| Formula | System | Method | Remark | Result |
|---|---|---|---|---|
| amorphous In-Ga-Zn-O (In:Ga:Zn = 1:4:1) | O atom (bonded to 1 In and 2 Ga; 3.51 Å from the defect) at interstitial H (charge +1; as a hydroxyl; nearest metals Zn at 2.4 Å, In at 2.7 Å, In at 2.8 Å, Zn at 2.9 Å and Ga at 3.2 Å) | HSE06 on r2SCAN geometries | such values missed their lab check; a learned potential made the glass | quadrupole coupling C_Q of ¹⁷O 5.40 MHz |
| amorphous In-Ga-Zn oxide (In:Ga:Zn = 3:2:1) | O atom (bonded to 2 In and 1 Ga; to 3 In and 1 Ga without the defect; 2.73 Å from the defect) at an O vacancy holding two H (charge 0; as two H on metals; the missing O was bonded to 3 In and 1 Ga; nearest metals In at 2.1 Å, Ga at 2.2 Å, In at 2.4 Å, In at 2.4 Å and Ga at 3.7 Å) | LAK on r2SCAN geometries | such values missed their lab check; a learned potential made the glass | quadrupole coupling C_Q of ¹⁷O 3.88 MHz |
| amorphous In-Ga-Zn-O (In:Ga:Zn = 2:1:3) | O atom (bonded to 2 In and 1 Ga at 1.91 to 2.41 Å), defect-free, quenched sample 5 | r²SCAN | such values missed their lab check; a learned potential made the glass | quadrupole coupling C_Q of ¹⁷O 5.77 MHz; field-gradient asymmetry η 0.28 |
| amorphous In-Ga-Zn-O (In:Ga:Zn = 2:3:1) | O atom (bonded to 3 In, 1 Ga and 1 Zn; to 1 In, 1 Ga and 1 Zn without the defect; 2.62 Å from the defect) at an O vacancy with one H 4.2 Å away (charge -1; as H on metal; the missing O was bonded to 2 In and 2 Ga; the metals nearest to the vacant site are In at 1.6 Å, Zn at 1.8 Å, Ga at 1.9 Å, Ga at 3.1 Å and Ga at 3.6 Å) | LAK on r2SCAN geometries | such values missed their lab check; a learned potential made the glass; it may ionize in a larger cell; metals trap two of the electrons, and in HSE06 such forms are almost never as stable as charge +1 | quadrupole coupling C_Q of ¹⁷O 2.76 MHz |
| a-InGaO (In:Ga = 3:1) | O atom (bonded to 4 In at 2.07 to 2.38 Å), defect-free, quenched sample 7 | HSE06 on r2SCAN geometries | such values missed their lab check; a learned potential made the glass | quadrupole coupling C_Q of ¹⁷O -4.06 MHz |
| a-GaZnO (Ga:Zn = 1:1) | O atom (bonded to 2 Ga and 1 Zn at 1.83 to 2.05 Å) (the lower in coupling of 2 such), defect-free, quenched sample 5 | HSE06 on r2SCAN geometries | such values missed their lab check; a learned potential made the glass | quadrupole coupling C_Q of ¹⁷O 5.97 MHz |
| non-crystalline In2O3 | O atom (bonded to 4 In at 2.10 to 2.34 Å) (the higher in coupling of 2 such), defect-free, quenched sample 6 | r²SCAN | such values missed their lab check; a learned potential made the glass | quadrupole coupling C_Q of ¹⁷O 2.13 MHz; field-gradient asymmetry η 0.76 |
| a-InGaO (In:Ga = 1:1) | O atom (bonded to 3 In and 1 Ga at 1.86 to 2.29 Å), defect-free, quenched sample 8 | r²SCAN | such values missed their lab check; a learned potential made the glass | quadrupole coupling C_Q of ¹⁷O -1.99 MHz; field-gradient asymmetry η 0.75 |